First-principles data

Our DFT code (r²SCAN) predicts that the Si-terminated 3C-SiC(111) surface functionalized with ⅔ CN and ⅓ As has an ionization potential (IP) of 9.91 eV and an E_ea of 8.19 eV.
Our DFT code (r²SCAN) predicts that Si-face 3C-SiC(111) terminated with 2/3 H and 1/3 OCH₃ under +1% strain has an ionization potential (IP) of 5.13 eV and an E_ea of 3.49 eV.
HSE06 gives a two-thirds F-terminated, one-third H-terminated Si(111) surface held at +1% strain an ionization potential (IP) of 6.31 eV and an E_ea of 5.26 eV.
VASP (HSE06) predicts that a 2:1 mixed CN/CF₃ monolayer on Si(111) has an ionization potential (IP) of 8.76 eV and an E_ea of 7.59 eV.
Our DFT code (r²SCAN) predicts that ⅔ H + ⅓ SH on Ge(111) at −2% strain has an ionization potential (IP) of 4.56 eV and an E_ea of 4.23 eV.
Our DFT code (r²SCAN) gives the (111) surface of diamond strained by +1% and fully terminated with equal numbers of chlorine, fluorine and hydrogen atoms an ionization potential (IP) of 6.23 eV and an E_ea of 1.92 eV.
Our DFT code (r²SCAN) predicts that a 2:1 mixed CH₃/SiH₃ monolayer on −1% strained Ge(111) has an ionization potential (IP) of 3.85 eV.